We ran r2SCAN+rVV10//rev-vdW-DF2 on the cleavage of one H atom from adsorbed CH$_{3}$CCHCCH to form CH$_{2}$CCHCCH* and H* on the Sc/Si termination of ScSi(010) (axes chosen so that c < a < b) (remark: not checked against measurements) and found that its reaction energy E$_{rxn}$, non-interacting separate adsorbates is 0.13 eV.
We ran ωB97M-V/SMD//B3LYP-D4 on the aqueous cleavage of the Ge-Ge bond of GeH-Ge at a corner of a ten-atom cage cut from germanium and capped with H, as on a (111) face (a cluster model of germanium) by water (in neat water with 3 additional explicit waters, direct route without adduct formation) (remark: this method missed its lab check) and found that its electronic energy change on forming the reactant complex from the isolated reactants is -27.5 kJ/mol, its relative electronic energy of the bond-cleaved intermediate with a new group on the central atom (separated reactants as zero) is 110.8 kJ/mol, its ΔE$_{elec}$ of the H-transfer transition state TS2 vs. separated reactants is 123.6 kJ/mol and its electronic energy of the product complex relative to the isolated reactants is 7.5 kJ/mol.
We ran r2SCAN+rVV10 on the reaction H2(g) + CH3* → H* + CH4(g) (exchange with a surface group; the molecule's H atom bonds to the surface group's C atom, and the rest of the molecule stays on the surface) at a surface In atom at the trench's edge on β2(2×4) InAs (001) slab with an otherwise bare surface (neighbouring As site occupied by H, cell area 2.96 nm²) and found that its transition-state interatomic distance of the H–C bond made in the reaction is 1.45 Å, its d(H–H) at the TS (bond cleaved) is 1.01 Å, its d(In–C) at the TS (bond cleaved) is 2.41 Å and its lower bound on the size of the imaginary frequency along the reaction coordinate at the TS is 1194 cm^-1.
We ran r2SCAN + one-dimensional multiphonon theory with HSE06 coupling on O on N's site next to interstitial H in beta-Si3N4 in P63/m (on the N site with 3 Si neighbours at a mean 1.73 Å, net spin 0 μB at charge +2 and 1 μB at charge +1) (remark: one charge is never the lowest (negative U); the pair isn't bound at some charges; the carrier changes its orbital on the way; such values missed their lab check badly, and real capture can be far faster) and found that its direct NMP hole capture cross section, 300 K, charge state +1 is 2e-24 cm².
We ran r2SCAN + Landauer transport on silver at a Σ3 (112)[1$\bar{1}$0] symmetrical tilt grain boundary in face-centered cubic iridium (substitutional at Ir site, 1.38 solute atoms/nm²) (remark: this method missed its lab check on pure metals' clean boundaries; may not be converged) and found that its excess specific resistance relative to the clean boundary is 0.012 fΩ m², its area-normalized resistance is 0.586 fΩ m², its ⟨R⟩, average electron reflection probability is 53.9 % and its Landauer conductance divided by cross-sectional area is 0.9193 ×10¹⁵ S/m².
When a vacancy of Cd in zinc-blende CdTe in F-43m (net spin 1 μB at charge -1 and 0 μB at charge -2) is calculated with HSE06 + one-dimensional multiphonon theory (remark: one charge is never the lowest (negative U); other routes probably dominate; such values missed their lab check badly, and real capture can be far faster), the direct NMP electron capture cross section, 300 K, charge state -1 is 9.9e-23 cm², the direct NMP electron capture cross section, 450 K, charge state -1 is 9.2e-21 cm², the direct multiphonon rate coefficient for electron capture at T = 300 K into the defect with initial charge q = -1 is 3.7e-15 cm³/s and the activation energy of the electron capture cross-section near 300 K, charge state -1 is 0.34 eV.
When Re on Al's site in α-Al2O3 in R-3c (charge -1, spin 1/2, about C1 symmetry, nucleus: Al with 6 O at 1.81 to 2.00 Å, 3.28 Å from the atom with the most spin) is calculated with r2SCAN on HSE06 geometries, the ²⁷Al C$_{Q}$ is -3.91 MHz and the spin-up minus spin-down electron count in the atom's Voronoi cell is 0.003 electrons.
We ran rev-vdW-DF2//r2SCAN+rVV10 on a neutral Si atom on Ga's site in clean GaAs(110) surface under +3.0% in-plane strain (surface supercell of 1.44 nm²) (remark: r2SCAN+rVV10 missed its lab check) and found that its E(top layer) − E(layer 6) is -0.50 eV, its segregation energy, 6th atomic layer → 2nd atomic layer (negative = favourable) is -0.32 eV and its segregation energy from the sixth to the fourth atomic layer, negative if favourable is -0.09 eV.
When the reaction Al(CH3)2Cl* → Al(CH3)Cl* + CH3* on Al-terminated γ-TiAl(110) precovered with 7.3 Br per nm² (A = 1.37 nm²) is calculated with optB88-vdW//rev-vdW-DF2 (remark: the same calculation in rev-vdW-DF2 missed its lab check on clean surfaces' barriers; the surface itself rearranges; the layer has a lower arrangement that the search missed; the barrier may be too high, as the path starts above the reactants' lowest state; may include a further rebuilding of the surface), the activation energy from the adsorbed reactant is 0.98 eV.
We ran r2SCAN + transition-state theory with a kT/h prefactor on oxygen vacancy near the a-Al$_{2}$O$_{3}$/a-SiO$_{2}$ interface (5.2 Å into the amorphous Al2O3 from interface 1, total charge +2, reaction: H in the O vacancy + H on a nearby anion → the vacancy + H2) (remark: one path at one site in one model; an end point may not be fully relaxed; may include a change elsewhere in the stack; not checked against measurements) and found that its log10 k$_{f}$ (k$_{f}$ in s⁻¹, ZPE-corrected) at 125 °C is 7.7, its log10 k$_{f}$ (k$_{f}$ in s⁻¹, ZPE-corrected) at 400 °C is 10.0, its log10 of the reverse-reaction rate per second with zero-point vibrational energy correction, 125 °C is -4.0 and its log10 of the reverse-reaction rate per second with zero-point vibrational energy correction, 400 °C is 3.1.
We ran r2SCAN meta-GGA on an O atom (bonded to 1 In and 2 Zn at 1.89 to 2.11 Å) in amorphous In-Zn-O with In:Zn = 1:1 (pristine, quenched model 7) (remark: such values missed their lab check; a learned potential made the glass) and found that its ¹⁷O quadrupole coupling C_Q (eQV_zz/h) is -4.43 MHz and its quadrupole asymmetry parameter η is 0.52.
When the [WO$_{2}$(H$_{2}$SiO$_{4}$)(H$_{3}$SiO$_{4}$)(OH)(H$_{2}$O)]²⁻ dianion in the aqueous phase (distorted octahedral, singlet, ligand bound by 2 O, protonated at O ×5; ligand, in any protonation state: silicate) is calculated with ωB97M-V/SMD//B3LYP-D4 with no outer waters, the intrinsic atomic orbital partial charge on tungsten is 2.05 e, the Σq_IAO over the H$_{3}$SiO$_{4}$ ligand is -0.68 e, the Σq_IAO over the H$_{2}$SiO$_{4}$ ligand is -1.32 e, the average IAO charge per oxo ligand is -0.78 e, the net charge of the coordinated OH group in the intrinsic atomic orbital basis is -0.50 e and the net charge on the water ligand from IAO population analysis is 0.01 e.
When a Hf atom (in C8H26HfN4; bonded to 4 N, and to O of the surface) of reacted Hf(NMe2)4 (turned into C8H26HfN4 (with H2 from the slab, on O)) on AlN(0001) with 75% OH and 25% H$_{2}$O on the top-layer Al sites (adsorbate coverage of 1.00 per nm²) is calculated with r2SCAN ΔSCF on r2SCAN+rVV10 geometries (remark: its lab check passed, but had no case like this; the slab has an unscreened polarization field; the surface is metastable, as it has a lower form; the slab's own field lowers the top's lines by roughly 0.55 eV against the substrate's; its calibration, in a metal, may not carry over; other products may be lower; less sure for a transition metal in a compound), the Hf 4f7/2 binding energy (referenced to the vacuum level of the adsorbate-free surface, calibrated to one measured line) is 21.99 eV.
When the dissociation step *CoH(PF$_{3}$)$_{4}$ → *CoH(PF$_{3}$)$_{3}$ + *PF$_{3}$ on the (0001) facet of Co is calculated with RPBE//rev-vdW-DF2 (remark: it probably has a faster way to split; the saddle is mainly another motion than the bond's breaking; the reactant is unbound in this method, so this means little), the activation energy from the adsorbed reactant is 1.01 eV.
We ran LAK on r2SCAN geometries on an O atom (bonded to 1 In and 2 Ga; 3.42 Å from the defect) at interstitial H (charge +1; as a hydroxyl; nearest metals Ga at 2.3 Å, Ga at 2.4 Å, Ga at 2.7 Å, Ga at 2.8 Å and In at 2.9 Å) in amorphous In-Ga oxide (In:Ga = 1:1) (remark: such values missed their lab check; a learned potential made the glass) and found that its ¹⁷O quadrupole coupling C_Q (eQV_zz/h) is 4.32 MHz.
When diffusion of the pair of substitutional Al and a vacancy on Ta sites along the Σ13 (31-40) twin boundary in WC-type TaN is calculated with r2SCAN meta-GGA (remark: not checked against measurements; not relaxed in its magnetic state), the segregation energy relative to the same defect in bulk TaN (negative = favourable) is -2.01 eV.